Simulation summary

* Y₃ScAg₆ [#38]: r²SCAN energy of formation -0.3 eV/atom